r²SCAN+rVV10 predicts that the reaction O-H* + Zr(NMe2)4 → O-Zr(NMe2)3* + HNMe2 (Zr(NMe2)4 = tetrakis(dimethylamido)zirconium) at a full inhibitor layer of butanethiol (bound by BuSH + OH* → C4H9S* + H2O; 3.0 per nm²) on hydroxylated m-ZrO2(-111) with 4.5 × 10¹⁴ bridging OH/cm² (cell footprint 1.33 nm²) (remark: an unconfirmed saddle; other bonds change too) has a Bader charge of the reacting H atom at the transition state of 0.58 e, a Bader charge of the reacting Zr atom at the transition state of 2.36 e and a Bader charge of the reacting N atom at the transition state of -1.26 e.